First-principles data

- CaHfO$_{5}$Si [C2/c], (100) surface plane, outermost layer O, subsurface O and CaHfSiO: r2SCAN E$_{surf}$ 0.93 J/m2
- BaTe$_{2}$ [Pnma], (001) surface plane, outermost layer Te, subsurface Ba: r2SCAN+rVV10 E$_{surf}$ 0.59 J/m2
- GeLi$_{4}$O$_{4}$ [Cmcm], (221) surface plane, outermost layer a half-occupied layer of Li, subsurface Li, 2 O (out of LiO$_{2}$), Li (out of LiO$_{2}$), O, Li, GeO, a half-occupied layer of Li and GeO: r2SCAN E$_{surf}$ 0.84 J/m2
- In$_{2}$O$_{5}$Sr$_{2}$ [C2/m], (20$\bar{1}$) surface plane, outermost layer a half-occupied layer of O, subsurface Sr: r2SCAN E$_{surf}$ 0.85 J/m2
- CaZrO3 [R-3], (10-14) surface, ending in O over 2 O: r2SCAN E$_{surf}$ 1.08 J/m2
- wurtzite-stannite Cu$_{2}$S$_{4}$SiZn, (230) surface plane, outermost layer a half-occupied layer of Cu2S4SiZn, subsurface Cu2S4SiZn: r2SCAN E$_{surf}$ 0.49 J/m2
- NaCl-type LaP, (111) surface plane, outermost layer a half-occupied layer of La, subsurface P: r2SCAN+rVV10 E$_{surf}$ 1.71 J/m2
- PaPt$_{5}$ [F$\bar{4}$3m], (100) surface plane, outermost layer a half-occupied layer of Pt, subsurface 2 Pt: r2SCAN E$_{surf}$ 1.85 J/m2
- Al$_{2}$Ca$_{6}$O [C2/m], (001) surface plane, outermost layer Ca, subsurface Al: r2SCAN E$_{surf}$ 0.73 J/m2
- Te$_{9}$V$_{2}$ [C2/c], (110) surface plane, outermost layer 2 Te, subsurface V: r2SCAN+rVV10 E$_{surf}$ 0.38 J/m2
- Mg$_{2}$S$_{8}$TiY$_{3}$ [R$\bar{3}$m], (0001) surface plane, outermost layer a half-occupied layer of Ti, subsurface Mg: r2SCAN E$_{surf}$ 0.81 J/m2
- As$_{4}$Ca$_{3}$Ge$_{2}$ [P2$_{1}$/c], (010) surface plane, outermost layer Ca$_{2}$As$_{2}$, subsurface Ge: r2SCAN E$_{surf}$ 0.83 J/m2
- B-type O$_{3}$Y$_{2}$, (100) surface plane, outermost layer a half-occupied layer of O, subsurface YO: r2SCAN E$_{surf}$ 1.25 J/m2; vs observed: O3Y2 (monoclinic, C2/m): mean surface energy 2.78 J/m² (surface enthalpy)
- rock-salt MgS [Fm$\bar{3}$m], (210) surface plane, outermost layer a half-occupied layer of MgS, subsurface MgS: r2SCAN E$_{surf}$ 0.81 J/m2
- In$_{2}$PtSr [Cmcm], (010) surface plane, outermost layer Sr, subsurface 2 In: r2SCAN E$_{surf}$ 0.71 J/m2
- cubic antiperovskite Ca$_{3}$OSi, (210) surface plane, outermost layer a half-occupied layer of CaSi, subsurface Ca$_{2}$O: r2SCAN E$_{surf}$ 1.11 J/m2
- F$_{8}$GeSr$_{2}$ [C2/m], (100) surface plane, outermost layer Sr, subsurface 3 F: r2SCAN E$_{surf}$ 0.57 J/m2
- Ba$_{3}$O$_{9}$SrTa$_{2}$ [P$\bar{3}$m1], (01$\bar{1}$1) surface plane, outermost layer a half-occupied layer of BaO, subsurface Ba: r2SCAN E$_{surf}$ 0.89 J/m2
- Ca$_{2}$O$_{7}$V$_{2}$ [P$\bar{1}$], (001) surface plane, outermost layer O, subsurface O and CaO: r2SCAN E$_{surf}$ 0.56 J/m2
- CrO$_{2}$Pd delafossite, (01$\bar{1}$2) surface plane, outermost layer O, subsurface PdCr: r2SCAN E$_{surf}$ 1.31 J/m2
- orthorhombic CuLa$_{2}$O$_{4}$, (010) surface plane, outermost layer O, subsurface La: r2SCAN E$_{surf}$ 1.16 J/m2
- Al$_{2}$Fe [Fddd], (001) surface plane, outermost layer Al2Fe, subsurface Al2Fe: r2SCAN E$_{surf}$ 1.63 J/m2
- PrSn2 [Cmmm], (010) surface, ending in Sn over Pr: r2SCAN E$_{surf}$ 0.80 J/m2
- TbZn$_{3}$ [Pnma], (100) surface plane, outermost layer TbZn, subsurface Zn: r2SCAN E$_{surf}$ 1.45 J/m2
- B$_{2}$S$_{3}$ [P2$_{1}$/c], (101) surface plane, outermost layer S (out of BS), subsurface B (out of BS), S, BS, B$_{4}$S$_{6}$, BS, S, BS, BS and S: r2SCAN+rVV10 E$_{surf}$ 0.20 J/m2
- B$_{4}$OsTm [Pbam], (100) surface plane, outermost layer B, subsurface B: r2SCAN E$_{surf}$ 3.25 J/m2
- Al$_{5}$Ni$_{2}$Zr [I4/mmm], (114) surface plane, outermost layer 2 Al, subsurface Ni: r2SCAN E$_{surf}$ 1.76 J/m2
- Pd$_{2}$Sb$_{2}$Sr [P4/nmm], (100) surface plane, outermost layer Pd2Sb2Sr, subsurface Pd2Sb2Sr: r2SCAN E$_{surf}$ 0.69 J/m2
- Ag2BeSiS4 [I-4], (110) surface, ending in half a plane of AgBe over S: r2SCAN E$_{surf}$ 0.68 J/m2
- Y4InS2 [Cmcm], (001) surface, ending in half a plane of YIn over Y: r2SCAN+rVV10 E$_{surf}$ 1.33 J/m2
- F$_{6}$PbZr [Cmme], (111) surface plane, outermost layer a half-occupied layer of F, subsurface F, a half-occupied layer of F and Pb: r2SCAN E$_{surf}$ 0.40 J/m2
- B$_{2}$CPt$_{2}$Y [I4/mmm], (101) surface plane, outermost layer a half-occupied layer of Y, subsurface Pt: r2SCAN E$_{surf}$ 1.71 J/m2